At the HSE06 on r2SCAN geometries level, a Ga atom (bonded to 4 O at 1.82 to 1.88 Å) in low-density non-crystalline InGaZnO4 (mass density 4.75 g/cm³) (defect-free, melt-quenched sample 5) (remark: such values missed their lab check; a learned potential made the glass) shows a ⁷¹Ga C_Q of 15.4 MHz.